First-principles data

At the PET-OMAD-S (machine-learned potential) level, a neutral Sn antisite on the Sc site (SnSc) (14-fold site) in Rh2 Ru1 Sc4 Sn1 in R$\bar{3}$m, rhombohedral (32-atom cell, chemical potentials of the pure elements) shows an energy of formation of 0.6 eV.
At the DFT-PBEsol level, a neutral Ag vacancy (site 5 of 7) in Au3Ag7In2 in P3m1 (48-atom cell, from the pure elements) shows an energy of formation of 0.9 eV.
At the MACE-MPA-0 (machine-learned potential) level, a neutral Co antisite on the Fe site (CoFe) in Co1 Fe1 Sb4 in P2/m, monoclinic (24-atom cell, chemical potentials of the pure elements) shows an energy of formation of -0.4 eV.
According to rMS-RPBEl, a neutral Sc vacancy in BaSc2HfO6 in Pmc21 (40-atom cell, from the pure elements) (remark: doubtful: it includes the strain energy of another functional's geometry) has an energy of formation of 11.5 eV.